Computed values

## Sr2SnSe3 [P-3m1]
r2SCAN+rVV10 shifted to the HSE06 gap results
calculated onset above band gap: 0.37 eV
onset of direct absorption at 10 per μm: 3.15 eV
direct absorption at 589 nm: 0.52 per μm
efficiency of an ideal solar cell 0.5 μm thick by direct absorption: 16.2 %

## K2ZrAs2 [Ibam]
r2SCAN+rVV10 shifted to the HSE06 gap results
calculated onset above band gap: 0.24 eV
onset of direct absorption at 10 per μm: 1.61 eV
direct absorption at 589 nm: 17 per μm
efficiency of an ideal solar cell 0.5 μm thick by direct absorption: 27.7 %

## Rb3Pb2Br2Cl5 [I4/mmm]
r2SCAN shifted to the HSE06 gap with spin–orbit coupling results
calculated onset above band gap: 0.00 eV
onset of direct absorption at 10 per μm: 3.40 eV
direct absorption at 589 nm: 2.7 per μm
efficiency of an ideal solar cell 0.5 μm thick by direct absorption: 21.3 %

## Ba8AuBi5 [I-4]
r2SCAN shifted to the HSE06 gap with spin–orbit coupling results
calculated onset above band gap: 0.14 eV
onset of direct absorption at 10 per μm: 1.08 eV
direct absorption at 589 nm: 40 per μm
efficiency of an ideal solar cell 0.5 μm thick by direct absorption: 16.9 %

## AgPS3 [C2/m]
r2SCAN shifted to the HSE06 gap results
calculated onset above band gap: 0.33 eV
onset of direct absorption at 10 per μm: 3.42 eV
direct absorption at 589 nm: 0.00 per μm
efficiency of an ideal solar cell 0.5 μm thick by direct absorption: 8.0 %

## RbPu2O7 [Imma]
r2SCAN shifted to the HSE06 gap results
calculated onset above band gap: 0.39 eV
onset of direct absorption at 10 per μm: 2.89 eV
direct absorption at 589 nm: 0.00 per μm
efficiency of an ideal solar cell 0.5 μm thick by direct absorption: 10.6 %

## WBr2Cl2 [C2/m]
r2SCAN+U+rVV10 shifted to the HSE06 gap results
calculated onset above band gap: 0.29 eV
onset of direct absorption at 10 per μm: 2.44 eV
direct absorption at 589 nm: 0.023 per μm
efficiency of an ideal solar cell 0.5 μm thick by direct absorption: 15.0 %

## ReGaSi [P4/nmm]
r2SCAN shifted to the HSE06 gap with spin–orbit coupling results
calculated onset above band gap: 0.44 eV
onset of direct absorption at 10 per μm: 2.07 eV
direct absorption at 589 nm: 10 per μm
efficiency of an ideal solar cell 0.5 μm thick by direct absorption: 15.3 %